Calculated properties

With HSE06, we obtain for S on Si's site next to S on Si's site in diamond cubic Si in Fd-3m (charge +1, spin 1/2, about D3d symmetry, nucleus: S with 3 Si at 2.29 to 2.30 Å, part of the defect, 2.29 Å from the atom with the most spin, mean of 2 alike) (remark: probably depends on the cell's size; sensitive to the k-mesh; the isotropic part lacks core polarization) a principal ³³S hyperfine value (smallest in size) of 104 MHz, a principal ³³S hyperfine value (middle in size) of 104 MHz and a principal ³³S hyperfine value (largest in size) of 107 MHz.
With HSE06, we obtain for C substituting for Si next to Hf substituting for Si ($\mathrm{C_{Si}}$–$\mathrm{Hf_{Si}}$) in beta-Si$_{3}$N$_{4}$ (net spin 1 μB at charge -1 and 0 μB at charge -2) (remark: it has rearranged away from the named sites; such values missed their lab check) a relaxation energy (charge -1, from the geometry of charge -2) of 3.03 eV and a relaxation energy (charge -2, from the geometry of charge -1) of 1.69 eV.
With PBEsol, we obtain for cubic ZrN in #225 (in hydrostatic tension) a hydrostatic tensile stress (at 0.8% mean linear strain) of 6.10 GPa, a hydrostatic tensile stress (at 2% mean linear strain) of 14.0 GPa, a hydrostatic tensile stress (at 4% mean linear strain) of 24.5 GPa and a hydrostatic tensile stress (at 6% mean linear strain) of 32.1 GPa.
Calculations on an ordered monolayer of the carboxylic acid C8H8O2 (R-COOH → RCOO* + H*, R = benzyl, H* on a surface anion) on clean (10-10) facet of GaN (3.04 molecules per nm², 1 per cell) with r2SCAN+rVV10 on rev-vdW-DF2 geometries (remark: not checked against measurements) yield a reaction energy per molecule (from the uncoated surface and the gas, negative if favourable) of -4.19 eV.
Calculations on the reaction Al(CH3CH(CH2)CH3)2(dmap)* → Al(CH3CH(CH2)CH3)2* + dmap* on Al/Cu-terminated η2-CuAl(001) (axes b < c < a) (dmap: 1-dimethylamino-2-propoxide) with harmonic transition-state theory on optB88-vdW//rev-vdW-DF2 (remark: the same calculation in rev-vdW-DF2 missed its lab check on barriers; the barrier may be far too high, as the path may not begin at the reactant's lowest pose) yield a log10 of the forward rate constant in s⁻¹ (200 °C) of -0.4, a log10 of the forward rate constant in s⁻¹ (300 °C) of 2.2, a log10 of the forward rate constant in s⁻¹ (400 °C) of 4.0, a log10 of the backward rate constant in s⁻¹ (300 °C, per site at unit coverages) of 5.0 and a log10 of the reaction probability per collision from the gas (300 °C) of 0.0.
Calculations on an O atom (bonded to 2 In and 1 Ga; 2.67 Å from the defect) at an O vacancy holding two H (charge +2; as one H on metal and a hydroxyl; the missing O was bonded to 3 In and 1 Ga; nearest metals In at 2.0 Å, In at 2.2 Å, Ga at 2.4 Å, In at 2.8 Å and In at 3.8 Å) in amorphous In-Ga oxide (In:Ga = 1:1) with LAK on r2SCAN geometries (remark: such values missed their lab check; a learned potential made the glass) yield a quadrupole coupling C_Q of ¹⁷O of 4.61 MHz.
Calculations on solid Cd(C8H18O4)(hfac)2 (C8H18O4 has SMILES COCCOCCOCCOC) (molecular crystal, space group Pna21, 4 formula units per primitive cell) with rev-vdW-DF2 (remark: this method missed its lab check on differences between like compounds; probably too high, as the crystal has no thermal expansion or disorder; a very soft mode may overstate the entropy and pressure) yield a sublimation entropy at 298 K and 1 bar of 268 J/(mol K).
With RPBE on rescaled r2SCAN geometries, we obtain for a free-standing 3.11 nm thick (110) film of CuAl2 in I4/mcm (29 atomic layers, both faces Al-terminated and cut 1.35 Å above the next Al layer, with 4.9 O atoms/nm² adsorbed in an ordered layer on the top face, 300 K, current along [1-1-1]) (remark: not checked against measurements) a ballistic conductance per width (Fermi level shifted by -0.2 eV) of 25.4 G₀/nm, a ballistic conductance per width (Fermi level shifted by -0.1 eV) of 26.5 G₀/nm, a ballistic conductance per width (Fermi level shifted by +0.1 eV) of 24.9 G₀/nm and a ballistic conductance per width (Fermi level shifted by +0.2 eV) of 24.2 G₀/nm.
With r2SCAN on HSE06 geometries, we obtain for F substituting for O next to P substituting for Si ($\mathrm{F_{O}}$–$\mathrm{P_{Si}}$) in hafnon (HfSiO$_{4}$) (charge -1, spin 1/2, about C1 symmetry, nucleus: P with 3 O at 1.66 to 1.78 Å and 1 Si at 2.45 Å, part of the defect and with the most spin) (remark: this charge is never the stable one; the isotropic part lacks core polarization) an isotropic ³¹P hyperfine coupling a of 1795 MHz and an axial ³¹P hyperfine coupling b (A∥ = a + 2b) of 184 MHz.
Calculations on diffusion of the Ir vacancy in bulk IrAl with PBEsol (remark: the same calculation in r2SCAN missed its lab check) yield a migration barrier of 4.57 eV.
With r2SCAN with HSE06 band edges, we obtain for Sr substituting for Y ($\mathrm{Sr_{Y}}$) in monoclinic YAl$_{3}$N$_{4}$ in #8 (an ordered alloy) (remark: a further charge may be stable; this method missed its lab check) a highest stable charge of 1 e and a lowest stable charge of -1 e.
Calculations on an O vacancy near the interface of ZrO$_{2}$/SiO$_{2}$ on Si(001) (0.4 Å into the amorphous SiO2 from interface 3, the second interface of SiO2 with ZrO2, at a site bonded to 1 Si + 2 Zr) with HISS (remark: one site in one model; a metastable level in HSE06; not converged with the cell's size; the same calculation in HSE06 missed its lab check) yield a transition level above valence band of Si (+2/+1) of 0.94 eV.
Calculations on Si3Ge (P-4m2) with Ga on 1.56% of the Ge sites (1.9×10²⁰ cm⁻³) (ordered alloy, periodic array of neutral dopants, at the undoped r2SCAN lattice, site symmetry -42m) with r2SCAN (remark: not checked against measurements) yield a mean nearest-neighbor distance of Ga of 2.381 Å, a displacement of Ga from the lattice site of 0.00 Å and a mean nearest-neighbor distance of the replaced atom in the undoped host of 2.396 Å.
With r2SCAN, we obtain for Be in an interstitial position ($\mathrm{Be_{i}}$) in zincblende GaAs in #216 (in the lowest form on its migration path) (remark: this method missed its lab check) an isotropic principal value of the elastic dipole (positive if it expands the crystal) (charge +2, Fermi level at the valence band top) of 5.1 eV.
Calculations on a Zn atom (bonded to 5 O; 2.69 Å from the defect) at an O vacancy holding two H (charge +2; as one H on metal and a hydroxyl; the missing O was bonded to 3 In and 1 Zn; nearest metals In at 2.2 Å, In at 2.4 Å, Zn at 2.5 Å, In at 3.1 Å and In at 3.2 Å) in amorphous In-Ga-Zn-O (In:Ga:Zn = 1:3:6) with LAK on r2SCAN geometries (remark: such values missed their lab check; a learned potential made the glass) yield a quadrupole coupling C_Q of ⁶⁷Zn of 17.7 MHz.
Calculations on the splitting of surface-bound CH$_{3}$CH$_{2}$OH into surface-bound CH$_{2}$CH$_{2}$OH and one hydrogen adatom on ruthenium (0001) precovered with methylcyclopentadienyl at an areal density of 1.9 nm⁻² (1.59 nm² cell) with harmonic transition-state theory on rev-vdW-DF2 (remark: this method missed its lab check on clean surfaces' barriers; any barrier to entering the layer is left out) yield a log10 of the reaction probability per collision from the gas (300 °C, if the layer doesn't block it) of -5.3.
With HSE06, we obtain for As on O's site in α-Ga2O3 in R-3c (charge +5, As relaxed off the site, like an interstitial beside a vacancy) (remark: rough, as a distortion around the defect is nearly unstable) a stretching force constant between As and O (the nearest O among the neighbors of As and of its starting site) of 24.0 eV/Å², a stretching force constant between As and O (the 2nd nearest O among the neighbors of As and of its starting site) of 18.8 eV/Å², a stretching force constant between As and O (the 3rd nearest O among the neighbors of As and of its starting site) of 1.1 eV/Å², a stretching force constant between As and Ga (the nearest Ga among the neighbors of As and of its starting site) of 5.3 eV/Å², a stretching force constant between As and Ga (the 2nd nearest Ga among the neighbors of As and of its starting site) of 2.6 eV/Å² and a stretching force constant between As and Ga (the 3rd nearest Ga among the neighbors of As and of its starting site) of 2.4 eV/Å².
With RPBE-D3//r2SCAN+rVV10, we obtain for MeOH adsorbed on Ge(110), with one H on each top Ge atom (coverage 0.74 per nm², intact) (remark: not checked against measurements) an adsorption energy (negative if bound) of -0.21 eV.
With HSE06, we obtain for a near-interface Ga vacancy, HfO$_{2}$ on (0001) GaN (6.1 Å into the GaN from interface 1, the Ga face, (0001), of GaN against HfO2, at a site bonded to 4 N) (remark: one site in one model; not converged with the cell's size; this method missed its lab check; includes rebonding) a mass-weighted displacement ΔQ between the charge states (-1/-3) of 11.7 amu^½ Å.
With DD-PBE0 on HSE06 geometries, we obtain for Al substituting for Si next to F substituting for O ($\mathrm{Al_{Si}}$–$\mathrm{F_{O}}$) in sinoite (Si$_{2}$N$_{2}$O) (charge -1, spin 1/2, about C1 symmetry, nucleus: Al with 3 N at 1.83 to 1.87 Å and 1 F at 1.84 Å, part of the defect, 2.86 Å from the atom with the most spin) (remark: this charge is never the stable one; the isotropic part lacks core polarization) an isotropic ²⁷Al hyperfine coupling a of 56.0 MHz and an axial ²⁷Al hyperfine coupling b (A∥ = a + 2b) of 7.95 MHz.
Calculations on a Co atom (in C11H10Co2O5; bonded to 5 C, and to Cu of the surface) of the adsorbed product of the step CCTBA → CO* + C11H10Co2O5* (CCTBA dissociates at its Co-C bond) on clean Cu(111) surface (coverage 1.14 per nm²) with PBEsol ΔSCF on r2SCAN+rVV10 geometries (remark: its lab check passed, but had no case like this; its calibration, in a metal, may not carry over; the product may have lower forms; less sure for a transition metal in a compound) yield a core-level Co 2p3/2 binding energy (from the Fermi level, calibrated to one measured line) of 779.59 eV.
Calculations on (CH3)3CNH2 adsorbed on Rh(111) precovered with 7.9 CO per nm² (1.01 nm² cell) with rev-vdW-DF2 yield a net Bader charge on the adsorbate of 0.38 e, a work function change on adsorption of -1.28 eV and a highest harmonic wavenumber of the adsorbate of 3347 cm-1.
With r2SCAN+rVV10, we obtain for the removal of one surface atom as Ni(g) on originally adsorbate-free NiSi(010) (space group setting Pnma, shortest cell edge b) after an uptake of 10.6 N atoms/nm² (1.13 nm² cell) (remark: not checked against measurements; a rebuilt layer, which a real surface needn't reach; an upper bound; the starting surface has a lower form) a removal energy (at the easiest site found, with any ligands taken from the surface) of 5.28 eV.
Calculations on an O atom (bonded to 2 In and 1 Zn; 2.78 Å from the defect) at two interstitial H from a split H2 (charge 0; as one H on metal and a hydroxyl; the metals nearest to either H are Zn at 1.7 Å, In at 2.1 Å, Zn at 2.5 Å, Zn at 2.5 Å and In at 2.7 Å) in a-InGaZnO$_{4}$ cooled at a rate of 270 × 10¹² K/s with r2SCAN (remark: such values missed their lab check; a learned potential made the glass) yield a quadrupole coupling C_Q of ¹⁷O of 4.69 MHz and a field-gradient asymmetry η of 0.38.